First-principles data

DFT-PBEsol predicts that the α-gallium (010) surface (film thickness 15.3 Å) has a surface formation energy of 1.1 J m⁻². Measurements on Ga (Cmce) find a mean surface energy of 0.767 J/m² (283 to 293 K). DFT (LDA) predicts that the cubic titanium carbide (001) surface (film thickness 6.4 Å) (remark: doubtful: it includes the strain energy of another functional's geometry) has a surface formation energy of 2.1 J m⁻². In experiments on TiC (Fm-3m), the mean surface energy is 1.19 J/m² (polycrystal). SevenNet-0 (machine-learned potential) gives the orthorhombic NiPtSi2 (110) surface (space group Pmc2_1) (film thickness 8.8 Å) a surface formation energy of 0.8 J m⁻². DFT-PBEsol predicts that the monoclinic CuAu4 (001) surface (space group C2/m) (film thickness 11.7 Å) (remark: doubtful: it includes the strain energy of another functional's geometry) has a surface formation energy of 1.1 J m⁻². In the lab, Cu0.2Au0.8 (alloy) shows a mean surface energy of 1.14 J/m² (1123 K). LAK predicts that the trigonal Sn3SSe2 (10-10) surface (space group P-3m1) (film thickness 7.2 Å) (remark: doubtful: it includes the strain energy of another functional's geometry) has a surface formation energy of 0.0 J m⁻². PET-MAD-S 1.6 (machine-learned potential) predicts that the orthorhombic strontium monosilicide (100) surface (space group Cmcm) (film thickness 9.4 Å) has a surface formation energy of 1.0 J m⁻². DFT-PBEsol gives the monoclinic TaTiGe2Si2 (100) surface (space group C2) (film thickness 6.4 Å) a surface formation energy of 2.0 J m⁻². PBE+D4 gives the trigonal LiNa2F3 (10-10) surface (space group P-3m1) (film thickness 5.5 Å) (remark: doubtful: it includes the strain energy of another functional's geometry) a surface formation energy of 0.6 J m⁻².